amorphous In-Ga oxide (In:Ga = 1:5), O atom (of a hydroxyl; neighbours Ga at 1.96 Å (which has 5 O), In at 2.13 Å (6 O); H at 0.989 Å; 0.99 Å from the defect) at interstitial H (charge +1; as a hydroxyl; nearest metals Ga at 2.5 Å, Ga at 2.6 Å, In at 2.7 Å, Ga at 3.2 Å and Ga at 3.4 Å), 1 eV broadening, energy scale calibrated to ZnO's measured peak by r2SCAN with half a core hole (remark: such values missed their lab check; a learned potential made the glass; includes a lasting rearrangement of the glass) => O K-edge XANES onset energy at σ = 0.25 Mb 533.32 eV, center of mass of the O K-edge XAS spectrum between 528 and 548 eV 540.63 eV, photon energy of the 1st of 2 absorption maxima at the oxygen K edge 537.2 eV, position of the 2nd of 2 oxygen K-edge absorption peaks 540.9 eV
InGaZnO₄ (amorphous, quench rate = 3 K/ps), O atom (neighbours Ga at 1.84 Å (which has 4 O), Zn at 1.95 Å (4 O), In at 2.12 Å (5 O)), defect-free, quenched sample 7, 1 eV broadening, energy scale calibrated to ZnO's measured peak by r2SCAN with half a core hole (remark: such values missed their lab check; a learned potential made the glass) => O K-edge XANES onset energy at σ = 0.25 Mb 531.69 eV, center of mass of the O K-edge XAS spectrum between 528 and 548 eV 538.95 eV, photon energy of the 1st of 2 absorption maxima at the oxygen K edge 535.8 eV, position of the 2nd of 2 oxygen K-edge absorption peaks 538.9 eV
amorphous 3:2:1 indium-gallium-zinc oxide, O atom (neighbours Ga at 2.01 Å (which has 5 O), In at 2.12 Å (5 O), In at 2.12 Å (5 O), Zn at 2.15 Å (5 O)), defect-free, quenched sample 1, 1 eV broadening, energy scale calibrated to ZnO's measured peak by r2SCAN with a full core hole (remark: such values missed their lab check; a learned potential made the glass) => O K-edge XANES onset energy at σ = 0.25 Mb 531.88 eV, center of mass of the O K-edge XAS spectrum between 528 and 548 eV 538.52 eV, photon energy of the 1st of 3 absorption maxima at the oxygen K edge 533.8 eV, position of the 2nd of 3 oxygen K-edge absorption peaks 537.7 eV, O K-edge XANES peak position (peak 3 of 3) 539.8 eV
non-crystalline Ga-Zn oxide of metal composition Ga:Zn = 5:1, O atom (neighbours Ga at 1.84 Å (which has 4 O), Ga at 1.89 Å (4 O), Ga at 1.92 Å (4 O); 2.33 Å from the defect) at an O vacancy (charge +2; the missing O was bonded to 3 Ga; nearest metals Ga at 1.9 Å, Ga at 2.2 Å, Ga at 2.3 Å, Ga at 3.0 Å and Ga at 3.5 Å), 1 eV broadening, energy scale calibrated to ZnO's measured peak by r2SCAN with a full core hole (remark: such values missed their lab check; a learned potential made the glass) => O K-edge XANES onset energy at σ = 0.25 Mb 533.06 eV, center of mass of the O K-edge XAS spectrum between 528 and 548 eV 538.84 eV, photon energy of the 1st of 2 absorption maxima at the oxygen K edge 534.5 eV, position of the 2nd of 2 oxygen K-edge absorption peaks 537.5 eV
non-crystalline In-Zn oxide of metal composition In:Zn = 2:1, O atom (of a hydroxyl; neighbours In at 2.21 Å (which has 5 O), In at 2.25 Å (6 O), In at 2.45 Å (6 O); H at 0.975 Å; 0.98 Å from the defect) at interstitial H (charge +1; as a hydroxyl; nearest metals In at 2.6 Å, In at 2.6 Å, In at 2.6 Å, In at 2.7 Å and Zn at 2.8 Å), 1 eV broadening, energy scale calibrated to ZnO's measured peak by LAK with a full core hole on r2SCAN geometries (remark: such values missed their lab check; a learned potential made the glass; includes a lasting rearrangement of the glass) => O K-edge XANES onset energy at σ = 0.25 Mb 533.11 eV, center of mass of the O K-edge XAS spectrum between 528 and 548 eV 539.19 eV, photon energy of the 1st of 3 absorption maxima at the oxygen K edge 535.6 eV, position of the 2nd of 3 oxygen K-edge absorption peaks 538.3 eV, O K-edge XANES peak position (peak 3 of 3) 546.2 eV
amorphous Ga-Zn oxide (Ga:Zn = 2:1), O atom (neighbours Ga at 1.87 Å (which has 5 O), Ga at 1.92 Å (3 O), Zn at 1.93 Å (4 O); 3.07 Å from the defect) at an O vacancy (charge 0; the missing O was bonded to 3 Ga; nearest metals Ga at 1.6 Å, Ga at 1.7 Å, Ga at 2.4 Å, Ga at 2.8 Å and Zn at 3.1 Å), 1 eV broadening, energy scale calibrated to ZnO's measured peak by r2SCAN with half a core hole (remark: such values missed their lab check; a learned potential made the glass; includes a lasting rearrangement of the glass) => O K-edge XANES onset energy at σ = 0.25 Mb 531.91 eV, center of mass of the O K-edge XAS spectrum between 528 and 548 eV 539.11 eV, photon energy of the 1st of 2 absorption maxima at the oxygen K edge 537.8 eV, position of the 2nd of 2 oxygen K-edge absorption peaks 540.6 eV
amorphous Ga₂O₃, mean spectrum of 8 random O atoms, defect-free, quenched sample 7, 1 eV broadening, energy scale calibrated to ZnO's measured peak by r2SCAN with a full core hole (remark: such values missed their lab check; a learned potential made the glass) => O K-edge XANES onset energy at σ = 0.25 Mb 532.57 eV, center of mass of the O K-edge XAS spectrum between 528 and 548 eV 538.91 eV, photon energy of the 1st of 2 absorption maxima at the oxygen K edge 534.6 eV, position of the 2nd of 2 oxygen K-edge absorption peaks 538.7 eV
amorphous In-Ga oxide (In:Ga = 2:1), O atom (neighbours Ga at 1.86 Å (which has 3 O), In at 2.06 Å (5 O), In at 2.11 Å (5 O); 2.39 Å from the defect) at an O vacancy (charge 0; the missing O was bonded to 2 In and 1 Ga; nearest metals Ga at 1.6 Å, In at 1.9 Å, In at 2.6 Å, Ga at 3.1 Å and In at 3.6 Å), 1 eV broadening, energy scale calibrated to ZnO's measured peak by r2SCAN with half a core hole (remark: such values missed their lab check; a learned potential made the glass) => O K-edge XANES onset energy at σ = 0.25 Mb 531.27 eV, center of mass of the O K-edge XAS spectrum between 528 and 548 eV 538.68 eV, photon energy of the 1st of 3 absorption maxima at the oxygen K edge 532.6 eV, position of the 2nd of 3 oxygen K-edge absorption peaks 538.2 eV, O K-edge XANES peak position (peak 3 of 3) 546.8 eV
amorphous 2:1:3 indium-gallium-zinc oxide, O atom (neighbours Zn at 1.94 Å (which has 4 O), Zn at 2.00 Å (5 O), Zn at 2.04 Å (4 O), Zn at 2.17 Å (5 O)), defect-free, quenched sample 7, 1 eV broadening, energy scale calibrated to ZnO's measured peak by r2SCAN with a full core hole (remark: such values missed their lab check; a learned potential made the glass) => O K-edge XANES onset energy at σ = 0.25 Mb 531.82 eV, center of mass of the O K-edge XAS spectrum between 528 and 548 eV 538.37 eV, photon energy of the 1st of 4 absorption maxima at the oxygen K edge 534.8 eV, position of the 2nd of 4 oxygen K-edge absorption peaks 538.0 eV, O K-edge XANES peak position (peak 3 of 4) 540.6 eV, O K-edge XAS peak position (4th of 4 peaks) 544.3 eV
non-crystalline In-Zn oxide of metal composition In:Zn = 5:1, O atom (neighbours In at 2.15 Å (which has 5 O), In at 2.19 Å (5 O), In at 2.23 Å (5 O), In at 2.62 Å (5 O); 1.94 Å from the defect) at an O vacancy (charge 0; the missing O was bonded to 4 In; nearest metals In at 2.0 Å, In at 2.1 Å, In at 2.3 Å, In at 2.4 Å and In at 3.5 Å), 1 eV broadening, energy scale calibrated to ZnO's measured peak by LAK with a full core hole on r2SCAN geometries (remark: such values missed their lab check; a learned potential made the glass; it may ionize in a larger cell) => O K-edge XANES onset energy at σ = 0.25 Mb 530.81 eV, center of mass of the O K-edge XAS spectrum between 528 and 548 eV 537.69 eV, photon energy of the 1st of 2 absorption maxima at the oxygen K edge 532.8 eV, position of the 2nd of 2 oxygen K-edge absorption peaks 538.1 eV
non-crystalline Ga-Zn oxide of metal composition Ga:Zn = 1:2, O atom (neighbours Ga at 1.86 Å (which has 4 O), Ga at 1.91 Å (3 O), Zn at 1.99 Å (4 O); 2.02 Å from the defect) at an O vacancy (charge 0; the missing O was bonded to 1 Ga and 3 Zn; nearest metals Ga at 1.4 Å, Zn at 2.0 Å, Zn at 2.4 Å, Zn at 2.5 Å and Ga at 3.4 Å), 1 eV broadening, energy scale calibrated to ZnO's measured peak by r2SCAN with a full core hole (remark: such values missed their lab check; a learned potential made the glass; includes a lasting rearrangement of the glass) => O K-edge XANES onset energy at σ = 0.25 Mb 532.51 eV, center of mass of the O K-edge XAS spectrum between 528 and 548 eV 538.41 eV, photon energy of the 1st of 3 absorption maxima at the oxygen K edge 534.8 eV, position of the 2nd of 3 oxygen K-edge absorption peaks 536.7 eV, O K-edge XANES peak position (peak 3 of 3) 545.7 eV